Computed values

Formula	Symmetry	Case	Method	Remark	Isotropic ¹⁹F hyperfine coupling constant [MHz]	¹⁹F dipolar hyperfine coupling T (A∥ = A_iso + 2T) [MHz]
4H-SiC	-	C–F complex (C_Si–F_C), 4H polytype, charge 0, spin 1/2, on the hexagonal site of Si and the quasi-cubic site of C, about Cs symmetry, nucleus: F with 1 Si at 1.62 Å, part of the defect, 2.4 Å from the atom with the most spin	PBEsol on HSE06 geometries	in a test radical the isotropic part was over 25% off the all-electron value	28.9	12.4
Ge	-	vacancy–F complex (Va_Ge–F_i), at the measured lattice, charge 0, spin 1/2, about Cs symmetry, nucleus: F with 1 Ge at 1.81 Å, part of the defect, 2.8 Å from the atom with the most spin	r²SCAN on HSE06 geometries	sensitive to the k-mesh; in a test radical the isotropic part was over 25% off the all-electron value	159	35.3
baddeleyite-type HfO2	-	F–Lu complex (F_O–Lu_Hf), charge +1, spin 1/2, on the O site with 3 Hf at a mean 2.08 Å, about C1 symmetry, nucleus: F with 2 Hf at 2.11 to 2.27 Å and 1 Lu at 2.22 Å, part of the defect, 2.8 Å from the atom with the most spin	DFT-HSE06	in a test radical the isotropic part was over 25% off the all-electron value	0.21	4.60
HfZrO4	Pc	F–F complex (F_O–F_O), polar orthorhombic phase, Hf and Zr in alternate (001) planes, charge -1, spin 1/2, on the O site with 1 Hf and 2 Zr at a mean 2.11 Å and the O site with 1 Hf and 2 Zr at a mean 2.11 Å, about C1 symmetry, nucleus: F with 1 Hf at 2.19 Å, 2 Zr at 2.20 to 2.34 Å and 1 O at 2.49 Å, part of the defect, 2.2 Å from the atom with the most spin	r²SCAN on HSE06 geometries	this charge is never the stable one; in a test radical the isotropic part was over 25% off the all-electron value	64.7	32.1